Calculated properties

When MoTi<sub>3</sub>Si<sub>4</sub>C<sub>8</sub> in R3m is calculated with optB88-vdW, the calculated band gap is 0.00 eV.
When VMnSrBaO<sub>6</sub> in F-43m is calculated with PBEsol+DMFT, the calculated band gap is 0.00 eV.
We ran PBEsol+DMFT on Fe<sub>2</sub>Ca<sub>2</sub>Ge<sub>2</sub>N in C2/m and found that its calculated band gap is 0.00 eV.
When Al4CO4 in Cmc21 (+1% uniaxial strain along [100], other dimensions held) is calculated with r2SCANh, the calculated band gap is 5.01 eV.
We ran AM05 on Sc2W in I4/mmm (on the lattice of U2W) and found that its calculated band gap is 0.00 eV.
Measurements on AgGaS2 (I-42d) find a band gap of 2.64 eV (300 K, direct, absorption). When silver gallium sulfide in P3m1 is calculated with GLLB-SC, the calculated band gap is 1.82 eV.
When Sc<sub>2</sub>CS in R-3m is calculated with HSE06 hybrid DFT (remark: doubtful), the calculated band gap is 0.24 eV.
When Pt<sub>2</sub>Si<sub>3</sub> in P6<sub>3</sub>/mmc (+3% (10-10) biaxial strain) is calculated with MS1, the calculated band gap is 0.00 eV.
We ran HSE06+D3(BJ) on WNbS<sub>2</sub>Se<sub>2</sub> in P-3m1 and found that its calculated band gap is 0.00 eV.
We ran HSE06 hybrid DFT on BiCuAg in I4/mmm (+2.4% strain along [100], no Poisson relaxation) and found that its calculated band gap is 0.00 eV.
We ran DFT (PBEsol) on Pd<sub>2</sub>Co<sub>20</sub>FeMn in Amm2 and found that its calculated band gap is 0.00 eV.
When Ni<sub>8</sub>LaCaSr<sub>2</sub> in R3m (pressure: 12 GPa) is calculated with vdW-DF-cx, the calculated band gap is 0.00 eV.
When selenium disulfide in R-3m is calculated with HSE06+D3(BJ), the calculated band gap is 1.15 eV.
We ran r2SCAN meta-GGA on ZnNi<sub>4</sub>Sc in F-43m (+1.5% biaxial (001) strain at constant perpendicular cell length) and found that its calculated band gap is 0.00 eV.
We ran r2SCAN meta-GGA on Ni<sub>6</sub>W<sub>2</sub>SiGe<sub>3</sub> in I4mm and found that its calculated band gap is 0.00 eV.
We ran HSE06 hybrid DFT on Li3UO4 in Cmmm and found that its calculated band gap is 3.09 eV.